Al5CuPt2 (Pm), lattice fixed to that of Ni2CuAl5 / DFT-LDA / N(E) within ~0.2 eV of EF: 0.280 states/eV per atom
HfSc2Mg (P4/mmm) / GGA-PBEsol / N(E) within ~0.2 eV of EF: 1.093 states/eV per atom / average Fermi velocity: 2.187 10⁵ m/s / G_VRH: 36.07 GPa / VRH-averaged elastic modulus E: 90.58 GPa / elastic stiffness constant C11: 117.8 GPa / elastic stiffness constant C12: 22.78 GPa
RhCuAl6 (P4/mmm) / HISS+SOC / N(E) within ~0.2 eV of EF: 0.319 states/eV per atom
Sr3N2 (P-3m1) / r²SCAN / N(E) within ~0.2 eV of EF: 0.813 states/eV per atom
NiPt2Ru3 (P4/mmm) / optB86b-vdW / N(E) within ~0.2 eV of EF: 1.341 states/eV per atom
Au3SF2 (Immm), uniaxial strain ∥ [100]: +2.4% / vdW-DF3-opt1 / N(E) within ~0.2 eV of EF: 0.254 states/eV per atom / E(ε) − E(0): 1.976 meV per atom / longitudinal stress in uniaxial tension (+) or compression (−): 1.682 GPa
Ni2YSi2 (I4/mmm), +2% (110) biaxial strain, out-of-plane dimension fixed / r²SCAN / N(E) within ~0.2 eV of EF: 0.616 states/eV per atom / E(ε) − E(0): 11.93 meV per atom / ⟨σ∥⟩ (tension positive): 6.048 GPa
Heusler SnFeCo2 / r2SCAN+rVV10 / N(E) within ~0.2 eV of EF: 0.144 states/eV per atom / spin polarization near the Fermi level: 96.54 % / largest atomic spin magnetic moment: 3.202 μ_B